| Compound | Case | Method | Remark | Result |
|---|---|---|---|---|
| amorphous-phase InGaZnO4 | Zn atom (bonded to 5 O; 2.93 Å from the defect) at an O vacancy holding one H (charge -1; as H on metal; the missing O was bonded to 2 In and 1 Zn; nearest metals In at 2.0 Å, In at 2.1 Å, Zn at 2.4 Å, Ga at 2.8 Å and Ga at 2.9 Å) | r²SCAN | not checked against measurements; a learned potential made the glass; metals trap two of the electrons, and in HSE06 such forms are almost never as stable as charge +1; without the cell's charged background, about 0.2 eV higher per unit of positive charge; with the core hole its sign may differ | initial-state Zn 1s core-level binding energy shift relative to the Zn average in the defect-free film -0.26 eV; initial-state contribution to the Zn 1s binding energy shift, referenced to the same atom with no defect present -0.02 eV |
| amorphous SiO2 surface with an OH density of 4.1 nm⁻² | reaction O-H* + SiH3(NiPr2) → O-SiH2(NiPr2)* + H2 (SiH3(NiPr2) = (diisopropylamino)silane), 1.45 nm² surface unit cell, gas-phase pressure of 10 Pa | transition-state theory on rev-vdW-DF2//r2SCAN+rVV10 | this method missed its lab check on sticking probabilities; one patch of a glass that a learned potential made; the adsorbed and transition states count from slightly different forms of the surface; the slab has a lower form; with estimated vibrations | log10(r_net / s⁻¹) per site at 150 °C, competing reactions neglected -10.0; log10(r_net / s⁻¹) per site at 250 °C, competing reactions neglected -8.6; log10(r_net / s⁻¹) per site at 350 °C, competing reactions neglected -7.7; log10(r_net / s⁻¹) per site at 450 °C, competing reactions neglected -7.0 |